Calculated properties

Task: estimate the transition-state theory on rev-vdW-DF2 on r2SCAN+rVV10 geometries result for one Xe atom on free-standing monolayer h-BN with a four-atom hole (one N and its three neighbours) whose 6 rim atoms are replaced by O (remark: not checked against measurements; rough, by a factor of ten or more; no tunnelling).
Answer: decadic logarithm of the sheet penetration rate (s⁻¹ per opening, from free gas at 1 bar, 25 °C) -46.5 and decadic logarithm of the sheet penetration rate (s⁻¹ per opening, from free gas at 1 bar, 400 °C) -17.5

Q: What does B3LYP-D4/C-PCM with no outer waters give for [In(CH4N2S)(H2O)5]3+ (solvent: water) (octahedral, singlet, ligand bound by 1 S; ligand, in any protonation state: thiourea)?
A: The maximum harmonic frequency ω_max is 3795 cm^-1.

Q: What does B3LYP-D4/C-PCM with 12 explicit outer waters give for the monocation [Zn(HS)(H2O)4]⁺ in water solution (trigonal bipyramidal, singlet; ligand, in any protonation state: sulfide)?
A: The mean bond length from Zn to HS is 2.331 Å, the mean Zn–O(H2O) bond length is 2.121 angstrom, the number of H-bonds donated to outer-shell waters is 8 and the count of accepted hydrogen bonds from outer-sphere water is 3.

Q: What does B2GP-PLYP-D3(BJ)//ωB97X-D3(BJ) give for the gas-phase ion-pair process e⁻ + SnO(OH) → SnO⁺ + OH⁻ + e⁻ (remark: not checked against measurements)?
A: The thermodynamic threshold (T = 0 K) is 9.71 eV.